vapor-phase conversion of ReF6 and BCl3 into ReClF5 and BCl2F by exchange of ligands
functional: ωB97X-D3(BJ)
transition-state entropy at 298 K and 1 bar (relative to the separated reactants, doublet path, step 2 of 2): -170.0 J/(mol K)
zero-point contribution to the transition-state enthalpy (relative to the separated reactants, doublet path, step 2 of 2): 7.0 kJ/mol

vapor-phase conversion of W(CH3)3F3 and Al(CH3)3 into W(CH3)4F2 and Al(CH3)2F by exchange of ligands
functional: ωB97X-D3(BJ)
entropy of the singlet transition state for step 2 of 2 relative to the separated reactants at 298 K and 1 bar: -207.2 J/(mol K)
vibrational zero-point term in H(TS) − H(separated reactants) for elementary step 2 of 2 along the singlet route: 9.5 kJ/mol